Computed values

Q: What does PBE+D3(BJ) give for a neutral selenium interstitial in monoclinic SnSSe (space group P2_1/m, #11) (+1.6% biaxial strain in the (100) plane (hexagonal {0001}), 24-atom supercell, referenced to the pure elements)?
A: The defect formation enthalpy ΔHf is 1.17 eV.

Q: What does LDA give for orthorhombic Ti2TaPd3Ge3 (space group Amm2, #38)?
A: The average DOS within approximately ±0.4 eV of the Fermi level is 0.589 states/eV per atom.

Task: estimate the SevenNet-l3i5 (machine-learned potential) result for trigonal WTiN2(10-10) (space group P-3m1, #164) (4.9 Å thin film).
Answer: specific surface energy 1.06 J/m2

Q: What does HSE03 give for a freestanding sheet of orthorhombic Sn2AsBr (space group Pmn2_1, #31) (number of layers: 2)?
A: The computed band-gap energy is 0.74 eV.